1. tetragonal Tl2HfO2F2 [I4/mmm]: HSE ΔHf -2.52 eV atom⁻¹